Calculated properties

| formula | space group | case | method | remark | result |
|---|---|---|---|---|---|
| TiN(001)/amorphous HfO<sub>2</sub>/TiN(001) with an excess of 5.2 O atoms nm⁻² | - | added O atom (bonded to 2 Ti at 1.87 to 1.90 Å and 1 Hf at 2.09 Å; 1.5 Å into the amorphous HfO2 from the electrode's outer plane) at interstitial O (1.5 Å into the amorphous HfO2 from the electrode's outer plane) in a stack | r2SCAN ΔSCF | atoms' shifts narrowly missed their lab check; one small model of the interface; the stack has a lower, rebuilt form; includes a wider rearrangement of the stack; atoms move off their sites; the shift's zero is unsure by a few tenths of an eV | shift in the oxygen 1s core-electron binding energy from its mean between 3 and 5.5 Å from the metal in defect-free amorphous HfO<sub>2</sub> -0.34 eV |
| low quartz (silicon(IV) oxide) | - | zirconium-for-silicon substitution neighboring a fluorine-for-oxygen substitution (Zr<sub>Si</sub>–F<sub>O</sub>), charge -1, atom: O with 1 Si at 1.60 Å and 1 Zr at 1.96 Å, 2.0 Å from the defect | HSE06 ΔSCF on r2SCAN geometries | such values missed their lab check | O 1s core-level shift relative to the perfect crystal -2.17 eV |
| amorphous Ga-Zn-O with Ga:Zn = 1:1 | - | O atom (neighbours Ga at 1.80 Å (which has 4 O), Ga at 1.89 Å (5 O), Ga at 1.94 Å (3 O); 3.1 Å from the defect) at an O vacancy holding one H (charge -1; as H on metal; the missing O was bonded to 2 Ga and 2 Zn; nearest metals Ga at 1.5 Å, Ga at 1.6 Å, Zn at 1.9 Å, Zn at 2.4 Å and Zn at 2.9 Å) | r2SCAN ΔSCF | not checked against measurements; a learned potential made the glass; metals trap two of the electrons, and in HSE06 such forms are almost never as stable as charge +1; without the cell's charged background, about 0.2 eV higher per unit of positive charge | O 1s core-level binding energy shift relative to the O average in the defect-free film -0.68 eV |
| amorphous In-Ga-Zn-O (In:Ga:Zn = 3:1:1) | - | O atom (of a hydroxyl; neighbours In at 2.27 Å (which has 6 O), In at 2.28 Å (6 O), In at 2.62 Å (6 O); H at 0.972 Å; 0.97 Å from the defect) at interstitial H (charge +1; as a hydroxyl; nearest metals In at 2.6 Å, In at 2.6 Å, In at 3.0 Å, Ga at 3.2 Å and In at 3.8 Å) | HSE06 ΔSCF on r2SCAN geometries | a learned potential made the glass; without the cell's charged background, about 0.2 eV higher per unit of positive charge | O 1s core-level binding energy shift relative to the O average in the defect-free film 1.75 eV |
| SiO2 on the polar faces of 4H-SiC (model 4) | - | O atom (bonded to 2 Si at 1.63 to 1.64 Å with an angle of 134°; 5.4 Å into the amorphous SiO2 from the interface at the C face (000-1) of 4H-SiC) in a stack | PBEsol ΔSCF on HSE06 geometries | atoms' shifts narrowly missed their lab check; one small model of the interface | O 1s core-electron binding energy shift (ΔCEBE), with the a-SiO<sub>2</sub> interior average set to zero 0.07 eV; O 1s XPS shift (initial-state part, referenced to the average peak position inside the amorphous SiO<sub>2</sub> film) 0.05 eV; final-state contribution to the O 1s core-level shift relative to the mean line inside the amorphous SiO<sub>2</sub> 0.02 eV |
| amorphous InGaZnO4 (cooled at 270 K/ps) | - | O atom (neighbours Ga at 1.83 Å (which has 4 O), Ga at 1.84 Å (4 O), In at 2.17 Å (5 O)), defect-free, quenched sample 6 | LAK ΔSCF on r2SCAN geometries | not checked against measurements; a learned potential made the glass | O 1s core-level binding energy shift relative to the O average in the defect-free film 0.48 eV |
| amorphous In-Ga-Zn-O (In:Ga:Zn = 1:2:1) | - | O atom (neighbours Ga at 1.85 Å (which has 4 O), Ga at 1.85 Å (4 O), Ga at 2.04 Å (6 O); 2.68 Å from the defect) at an O vacancy (charge +2; the missing O was bonded to 2 In and 1 Ga; nearest metals In at 2.4 Å, Ga at 2.6 Å, Ga at 2.8 Å, In at 3.0 Å and Ga at 3.2 Å) | r2SCAN ΔSCF | not checked against measurements; a learned potential made the glass; without the cell's charged background, about 0.2 eV higher per unit of positive charge | O 1s core-level binding energy shift relative to the O average in the defect-free film 0.62 eV |
| Al-doped HfO<sub>2</sub>/SiO<sub>2</sub> gate stack on Si(001) | - | O atom (bonded to 2 Si at 1.62 to 1.64 Å with an angle of 157°; 2.1 Å into the amorphous SiO2 from the Si/SiO2 interface at the channel's lower face) in a stack | HSE06 ΔSCF | atoms' shifts narrowly missed their lab check; one small model of the interface | O 1s CLS (ref. mean BE inside a-SiO<sub>2</sub> on the upper channel surface) 0.11 eV |
| amorphous HfO2 on monolayer WSe2 | - | O atom (bonded to 2 Hf at 1.94 to 1.98 Å with an angle of 109°; 3.0 Å from the defect's centre; 1.2 Å into the amorphous HfO2 from the interface) at an O dangling bond (backed by one Hf) with F in place of the O (charge 0; 1.3 Å into the amorphous HfO2 from the interface) in a stack | HSE06 ΔSCF on HSE06+D3(BJ) geometries | atoms' shifts narrowly missed their lab check; one small model of the interface | XPS binding-energy shift of O 1s from the same atom's defect-free value -0.18 eV |
| amorphous Ga-Zn-O with Ga:Zn = 1:2 | - | O atom (neighbours Ga at 1.93 Å (which has 4 O), Ga at 1.97 Å (4 O), Zn at 2.05 Å (4 O), Ga at 2.08 Å (4 O); 2.69 Å from the defect) at an O vacancy (charge +2; the missing O was bonded to 2 Ga and 2 Zn; nearest metals Ga at 2.1 Å, Zn at 2.4 Å, Zn at 2.8 Å, Ga at 3.0 Å and Zn at 3.4 Å) | LAK ΔSCF on r2SCAN geometries | not checked against measurements; a learned potential made the glass; includes a lasting rearrangement of the glass; without the cell's charged background, about 0.2 eV higher per unit of positive charge | O 1s core-level binding energy shift relative to the O average in the defect-free film 1.28 eV |
| HfO<sub>2</sub> film on the GaAs(110) substrate | - | O atom (bonded to 2 Hf at 1.93 to 1.94 Å with an angle of 144°; 2.6 Å into the amorphous HfO2 from the interface) in a stack | HSE06 ΔSCF | atoms' shifts narrowly missed their lab check; one small model of the interface | O 1s core-electron binding energy shift (ΔCEBE), with the a-HfO<sub>2</sub> interior average set to zero -0.84 eV |
| baddeleyite-type hafnium(IV) oxide | - | fluorine-for-oxygen substitution (F<sub>O</sub>), charge +1, on the O site with 3 Hf at 2.04 to 2.14 Å, atom: O with 4 Hf at 2.10 to 2.29 Å, 4.2 Å from the defect | r2SCAN ΔSCF | such values missed their lab check | O 1s core-level shift relative to the same site in the perfect crystal 0.45 eV; O 1s core-level binding energy shift relative to the average over O sites in the perfect crystal 0.70 eV; initial-state contribution to the O 1s core-level shift relative to the same site in the perfect crystal 0.42 eV; final-state relaxation contribution to the O 1s BE shift from the perfect-lattice value at the same site 0.03 eV |
| CoSi<sub>2</sub>(111) without adsorbates, its outer trilayer consisting of one Co plane between two Si planes | - | O atom (bonded to H and Si, and to Si of the surface) of intact adsorbed SiMe3(OH), surface coverage 0.91 nm⁻² | r2SCAN ΔSCF on r2SCAN+rVV10 geometries | not checked against measurements | core-level O 1s binding-energy shift (relative to O bonded to H and Si in gaseous SiMe3(OH), after adding the adsorbate-free surface's work function) 0.42 eV; initial-state part of the O 1s shift (relative to O bonded to H and Si in gaseous SiMe3(OH), after adding the adsorbate-free surface's work function) 3.51 eV; final-state (screening) part of the O 1s shift (relative to O bonded to H and Si in gaseous SiMe3(OH), after adding the adsorbate-free surface's work function) -3.09 eV |
| monoclinic ordered Hf<sub>0.5</sub>Zr<sub>0.5</sub>O<sub>2</sub> | Pc, #7 | aluminum-for-zirconium substitution (Al<sub>Zr</sub>), polar orthorhombic phase, Hf and Zr in alternate (001) planes, charge -1, atom: O with 1 Al at 2.04 Å, 2 Hf at 2.09 to 2.22 Å and 1 Zr at 2.37 Å, 2.0 Å from the defect | HSE06 ΔSCF on r2SCAN geometries | such values missed their lab check | O 1s core-level shift relative to the same site in the perfect crystal -0.52 eV; O 1s core-level binding energy shift relative to the average over O sites in the perfect crystal -0.29 eV |
| all-amorphous HfO<sub>2</sub>-on-InGa<sub>3</sub>Zn<sub>2</sub>O<sub>8</sub> stack | - | O atom (bonded to 1 Zn at 2.14 Å, 2 Hf at 2.17 to 2.33 Å and 1 In at 2.25 Å; 0.7 Å into the amorphous InGa3Zn2O8 from the interface) in a stack | HSE06 ΔSCF | atoms' shifts narrowly missed their lab check; one small model of the interface | O 1s core-electron binding energy shift (ΔCEBE), with the a-InGa<sub>3</sub>Zn<sub>2</sub>O<sub>8</sub> interior average set to zero -0.99 eV |
| Al2O3/SiO2 on Si(001) | - | O atom (bonded to 2 Al at 1.70 to 1.73 Å with an angle of 151°; 1.2 Å into the amorphous Al2O3 from the SiO2/Al2O3 interface nearest the channel's upper face) in a stack | r2SCAN ΔSCF on HSE06 geometries | atoms' shifts narrowly missed their lab check; one small model of the interface; includes this model's interface dipole | O 1s CLS (ref. mean BE inside a-SiO<sub>2</sub> on the upper channel surface) -0.89 eV |